CGe5Si6 (P3m1, no. 156), P = 2 GPa | GFN1-xTB (tight binding) | calculated energy band gap: 0.00 eV
MoS6Se2W3 (Imm2, no. 44), ε_biax = +2% in the (010) plane | GFN1-xTB (tight binding) | hole conductivity effective mass (directional harmonic mean): 0.815 mₑ | total energy per atom referenced to zero strain: 9.086 meV/atom | mean in-plane normal stress in the tension-positive convention: 4.021 GPa